DFT results

NbMoSn2S8 (C2/m) by r²SCAN => volumetric mass density 4.148 g/cm^3, mean NN distance 2.458 Å, lattice parameter along the a axis 12.60 Å, b 7.494 Å, lattice parameter c 6.889 Å, conventional unit-cell parameter β 122.8 deg
Ru3Ni3Ge2Si2 (Cm) by r²SCAN => volumetric mass density 8.236 g/cm^3, mean NN distance 2.357 Å, lattice parameter along the a axis 12.40 Å, b 3.838 Å, lattice parameter c 6.922 Å, conventional unit-cell parameter β 123.5 deg
bcc molybdenum, +1.2% strain applied along the [001] axis by r²SCAN => volumetric mass density 10.10 g/cm^3, mean NN distance 2.737 Å, minimum distance from Mo to its nearest neighbors 2.737 Å, longest Mo bond length in the first coordination shell 2.737 Å, average lateral strain -0.277 % [expt.: unstrained Mo (bcc, Im-3m): density 10.28 g/cm³ (293 K)]
Hf3Zr2RuN6 (P3m1) by r²SCAN => volumetric mass density 10.48 g/cm^3, mean NN distance 2.195 Å, lattice parameter along the a axis 3.177 Å, lattice parameter c 16.37 Å, avg. NN distance at the Ru site (6 neighbors) 2.396 Å
YGaCl6 (R-3) by HSE => volumetric mass density 3.091 g/cm^3, mean NN distance 2.412 Å, lattice parameter along the a axis 6.331 Å, lattice parameter c 17.24 Å, avg. NN distance at the Y site (6 neighbors) 2.652 Å
SnMg2F6 (P-62m) by r²SCAN => volumetric mass density 3.848 g/cm^3, mean NN distance 2.046 Å, lattice parameter along the a axis 5.087 Å, lattice parameter c 5.417 Å, avg. NN distance at the Mg site (6 neighbors) 1.994 Å
Pd8AgGe2 (C2/m) by r²SCAN => volumetric mass density 10.88 g/cm^3, mean NN distance 2.499 Å, lattice parameter along the a axis 14.14 Å, b 4.004 Å, lattice parameter c 6.446 Å, conventional unit-cell parameter β 112.5 deg
Cu2HgGeSe2Te2 (P1) by r²SCAN => volumetric mass density 6.514 g/cm^3, mean NN distance 2.489 Å, lattice parameter along the a axis 7.137 Å, b 7.166 Å, lattice parameter c 8.497 Å
MnNi6Al (P4/mmm) by r²SCAN => volumetric mass density 8.129 g/cm^3, mean NN distance 2.494 Å, lattice parameter along the a axis 3.548 Å, lattice parameter c 7.043 Å, avg. NN distance at the Al site (12 neighbors) 2.496 Å
Sc6C2N (C2/m) by r²SCAN => volumetric mass density 3.318 g/cm^3, mean NN distance 2.257 Å, lattice parameter along the a axis 14.45 Å, b 3.304 Å, lattice parameter c 6.648 Å, conventional unit-cell parameter β 103.9 deg
Re2SiGe (P21) by r²SCAN => volumetric mass density 13.90 g/cm^3, mean NN distance 2.421 Å, lattice parameter along the a axis 4.833 Å, b 4.833 Å, lattice parameter c 4.842 Å, conventional unit-cell parameter β 90.86 deg
K2NaLaF6 (P4/mbm) by HSE => volumetric mass density 3.131 g/cm^3, mean NN distance 2.361 Å, lattice parameter along the a axis 6.300 Å, lattice parameter c 9.463 Å